First-principles data

DD-PBE0 on HSE06 geometries run on wurtzite aluminum nitride, O_N–Ge_Al center, charge +1, spin 1/2, about Cs symmetry, nucleus: Al with 4 N at 1.87 to 1.90 Å, 6.31 Å from the atom with the most spin, mean of 2 alike (remark: this charge is never the stable one; rough, as it's sensitive to the k-mesh; the isotropic part lacks core polarization) finished: isotropic ²⁷Al hyperfine coupling a = 6.23 MHz, axial ²⁷Al hyperfine coupling b (A∥ = a + 2b) = -0.15 MHz